Simulation summary

With ωB97M-V/C-PCM//B3LYP-D4 with no outer waters, we obtain for ligand substitution in aqueous medium according to [Ag(H₂O)₅]⁺ + C₂H₂N₃⁻ → [Ag(C₂H₂N₃)(H₂O)] + 4 H₂O (ligand, in any protonation state: 1,2,4-triazole) (remark: the same calculation in ωB97M-V/SMD missed its lab check; a structure keeps a stray imaginary mode) a log10 of the binding constant at 25 °C of 9.3.